Computed values

bixbyite In2O3 (Ia-3), F on O's site next to interstitial F, charge +1, spin 1/2, about C1 symmetry, nucleus: In with 5 O at 2.10 to 2.23 Å and 1 F at 2.16 Å, 2.23 Å from the atom with the most spin / hybrid DFT (HSE06) (remark: the isotropic part lacks core polarization) / isotropic ¹¹⁵In hyperfine coupling a -153 MHz / axial ¹¹⁵In hyperfine coupling b (A∥ = a + 2b) 4.97 MHz